Simulation summary

Formula	Space group	Method	Result
Ba3Au3P2	Cmcm	r2SCAN+rVV10	interband ε2 at 0.5 eV 5.6; interband ε2 at 0.75 eV 6.4; interband ε2 at 1 eV 4.7; interband ε2 at 1.25 eV 9.8; interband ε2 at 1.5 eV 8.9; interband ε2 at 2 eV 14
AlB2-type lutetium diboride	-	r²SCAN	interband ε2 at 3 eV 7.4; interband ε2 at 5 eV 6.6
Y2Rh6P	Fm-3m, #225	r²SCAN	interband ε2 at 3 eV 13; interband ε2 at 5 eV 10
Y5Zr3	Cmmm, #65	r²SCAN	interband ε2 at 3 eV 12; interband ε2 at 5 eV 4.5
Au6Zn8Ga	R-3	r²SCAN	interband ε2 at 3 eV 13; interband ε2 at 5 eV 4.2
TiV2	I4/mmm, #139	r²SCAN	interband ε2 at 0.5 eV 61; interband ε2 at 0.75 eV 45; interband ε2 at 1 eV 35; interband ε2 at 1.25 eV 27; interband ε2 at 1.5 eV 22; interband ε2 at 2 eV 20
MoCr5Si2	P-4m2, #115	r²SCAN	interband ε2 at 0.5 eV 40; interband ε2 at 0.75 eV 38; interband ε2 at 1 eV 37; interband ε2 at 1.25 eV 38; interband ε2 at 1.5 eV 36; interband ε2 at 2 eV 34
NiCu4	R-3m, #166	r²SCAN	interband ε2 at 0.5 eV 63; interband ε2 at 0.75 eV 39; interband ε2 at 1 eV 23; interband ε2 at 1.25 eV 17; interband ε2 at 1.5 eV 14; interband ε2 at 2 eV 13
Ta6V7	R-3m, #166	r²SCAN	interband ε2 at 0.5 eV 88; interband ε2 at 0.75 eV 56; interband ε2 at 1 eV 48; interband ε2 at 1.25 eV 44; interband ε2 at 1.5 eV 42; interband ε2 at 2 eV 32
Y3Mg3RhGa2	P-62m, #189	r²SCAN	interband ε2 at 0.5 eV 53; interband ε2 at 0.75 eV 30; interband ε2 at 1 eV 31; interband ε2 at 1.25 eV 26; interband ε2 at 1.5 eV 17; interband ε2 at 2 eV 22
ZrTiGa2	Pmmm	r²SCAN	interband ε2 at 3 eV 15; interband ε2 at 5 eV 11
Ca6PdPt2	Immm, #71	r²SCAN	interband ε2 at 3 eV 3.5; interband ε2 at 5 eV 3.4
La2Mg16Al	R3m, #160	r²SCAN	interband ε2 at 0.5 eV 102; interband ε2 at 0.75 eV 65; interband ε2 at 1 eV 58; interband ε2 at 1.25 eV 57; interband ε2 at 1.5 eV 50; interband ε2 at 2 eV 20
La2Pd4Al3Ge	P-4m2	r²SCAN	interband ε2 at 3 eV 6.2; interband ε2 at 5 eV 6.6
CaNiGe	C2/m, #12	r²SCAN	interband ε2 at 0.5 eV 42; interband ε2 at 0.75 eV 30; interband ε2 at 1 eV 26; interband ε2 at 1.25 eV 23; interband ε2 at 1.5 eV 21; interband ε2 at 2 eV 11
RuZn7	Fm-3m, #225	r²SCAN	interband ε2 at 0.5 eV 28; interband ε2 at 0.75 eV 26; interband ε2 at 1 eV 29; interband ε2 at 1.25 eV 32; interband ε2 at 1.5 eV 24; interband ε2 at 2 eV 31
CaIrIn3Ga	Pmma, #51	r²SCAN	interband ε2 at 3 eV 15; interband ε2 at 5 eV 7.2
Ti4W2Si3C3	C2/c, #15	r²SCAN	interband ε2 at 3 eV 15; interband ε2 at 5 eV 13
Th3Pt	Cmcm, #63	r²SCAN	interband ε2 at 0.5 eV 135; interband ε2 at 0.75 eV 109; interband ε2 at 1 eV 70; interband ε2 at 1.25 eV 50; interband ε2 at 1.5 eV 41; interband ε2 at 2 eV 27
CuTeSe2	Cm, #8	r2SCAN+rVV10	interband ε2 at 0.5 eV 13; interband ε2 at 0.75 eV 12; interband ε2 at 1 eV 12; interband ε2 at 1.25 eV 10; interband ε2 at 1.5 eV 13; interband ε2 at 2 eV 13
GdPt2Si2	P4/nmm	r²SCAN	interband ε2 at 0.5 eV 50; interband ε2 at 0.75 eV 26; interband ε2 at 1 eV 22; interband ε2 at 1.25 eV 22; interband ε2 at 1.5 eV 16; interband ε2 at 2 eV 12
Hf3Al3C	Fd-3m, #227	r²SCAN	interband ε2 at 0.5 eV 85; interband ε2 at 0.75 eV 46; interband ε2 at 1 eV 33; interband ε2 at 1.25 eV 29; interband ε2 at 1.5 eV 21; interband ε2 at 2 eV 15
MgHfZn3	Cmcm	r²SCAN	interband ε2 at 0.5 eV 83; interband ε2 at 0.75 eV 47; interband ε2 at 1 eV 36; interband ε2 at 1.25 eV 34; interband ε2 at 1.5 eV 29; interband ε2 at 2 eV 23
La8RhGa2	C2/m, #12	r²SCAN	interband ε2 at 3 eV 14; interband ε2 at 5 eV 5.0